LuW6Sn6 (P6/mmm, hexagonal)
functional: PBE
remark: doubtful: it includes the strain energy of another functional's geometry
formation energy: 0.21 eV/atom

Li2CaSi (Pm-3m, cubic)
functional: PBEsol
remark: doubtful: it includes the strain energy of another functional's geometry
formation energy: -0.09 eV/atom

Hf2CrN3 (C2/m, monoclinic), C2/m site ordering
functional: MACE-MPA-0 (machine-learned potential)
formation energy: -1.31 eV/atom

Ta3NbIr8 (P3m1, trigonal)
functional: PET-OMat-S (machine-learned potential)
formation energy: -0.30 eV/atom

Lu2GaP3 (P-6m2, hexagonal)
functional: PET-OMat-S (machine-learned potential)
formation energy: -0.86 eV/atom

Ga2Cu (P4/mmm, tetragonal)
functional: RPBE
formation energy: 0.02 eV/atom

WTa2 (Fmmm, orthorhombic)
functional: PET-OMat-S (machine-learned potential)
formation energy: -0.03 eV/atom

InB5N4As2 (Cm, monoclinic)
functional: rev-vdW-DF2
remark: doubtful: the cell's symmetry or starting geometry may have kept it from a lower structure
formation energy: 0.02 eV/atom

LaScIn6 (P4/mmm, tetragonal)
functional: SevenNet-l3i5 (machine-learned potential)
formation energy: -0.42 eV/atom

Cd3CTe (Pmmm, orthorhombic)
functional: RPBE
formation energy: 0.50 eV/atom

In2GaSb3 (Imm2, orthorhombic)
functional: SevenNet-0 (machine-learned potential)
formation energy: -0.12 eV/atom

C2GeSi5 (Cmm2, orthorhombic)
functional: PET-OMat-S (machine-learned potential)
formation energy: 0.29 eV/atom

Sr6CN2Se (P4/mmm)
functional: PBEsol
formation energy: -0.38 eV/atom

YLu2AlN4 (R3m, rhombohedral)
functional: r2SCAN+SOC
remark: doubtful: it includes the strain energy of another functional's geometry
formation energy: -1.74 eV/atom

TiTa2Ge2Si4 (C2, monoclinic)
functional: MACE-MPA-0 (machine-learned potential)
formation energy: -0.41 eV/atom

half-Heusler VFeSb
functional: MACE-MPA-0+D3(BJ) (machine-learned potential)
formation energy: -0.16 eV/atom

W3Mo2 (Fmmm, orthorhombic)
functional: PBEsol
formation energy: 0.00 eV/atom

magnesium silicon phosphide (MgSiP2) (R-3m, rhombohedral)
functional: PBE
formation energy: -0.19 eV/atom

PtSn4 (Ccce, orthorhombic)
functional: PET-MAD-S 1.6 (machine-learned potential)
formation energy: -0.22 eV/atom

Hf5CN4 (I4/m)
functional: PBEsol
formation energy: -1.80 eV/atom

Pb2BiAsO6 (P4/mmm, tetragonal)
functional: PBEsol
formation energy: -0.98 eV/atom

LiNi3Cu3Sn (Amm2, orthorhombic)
functional: MACE-MPA-0 (machine-learned potential)
formation energy: -0.06 eV/atom

K2SnWO6 (Fm-3m, cubic)
functional: PBEsol
formation energy: -2.06 eV/atom

HfSTe (P-3m1, trigonal)
functional: r2SCAN
remark: doubtful: it includes the strain energy of another functional's geometry
formation energy: -1.19 eV/atom